Calculated properties

r2SCAN meta-GGA gives the metal atom (of those within 4 Å) whose 1s level changes most at interstitial H (charge +1) in a-InGaZnO4 (cooling rate 270 K/ps) (remark: such values missed their lab check; a learned potential made the glass; some sites include a lasting rearrangement of the glass) a mean absolute ⁶⁷Zn quadrupolar coupling constant C_Q over 12 sites where that atom is Zn of 34.5 MHz, a ⁶⁷Zn NMR quadrupolar coupling magnitude abs(C_Q), lowest of 12 Zn sites of 16.1 MHz, a maximum absolute nuclear quadrupole coupling constant C_Q of zinc-67 among 12 sites where that atom is zinc of 52.2 MHz, a standard deviation (1σ) of the magnitude of the ⁶⁷Zn quadrupolar coupling constant C_Q over 12 Zn sites of 12.1 MHz, a size of the quadrupole coupling C_Q of ⁶⁷Zn (mean over the 4 sites where it's bonded to 3 O) of 48.3 MHz and a size of the quadrupole coupling C_Q of ⁶⁷Zn (mean over the 7 sites where it's bonded to 4 O) of 29.3 MHz. r2SCAN meta-GGA predicts that the metal atom (of those within 4 Å) whose 1s level changes most at an O vacancy (charge +2) in amorphous In-Ga-Zn oxide (In:Ga:Zn = 2:1:1) (remark: such values missed their lab check; a learned potential made the glass; some sites aren't minima in HSE06; most sites include a lasting rearrangement of the glass) has a mean absolute ⁶⁷Zn quadrupolar coupling constant C_Q over 9 sites where that atom is Zn of 31.6 MHz, a ⁶⁷Zn NMR quadrupolar coupling magnitude abs(C_Q), lowest of 9 Zn sites of 17.5 MHz, a maximum absolute nuclear quadrupole coupling constant C_Q of zinc-67 among 9 sites where that atom is zinc of 60.6 MHz and a standard deviation (1σ) of the magnitude of the ⁶⁷Zn quadrupolar coupling constant C_Q over 9 Zn sites of 15.4 MHz.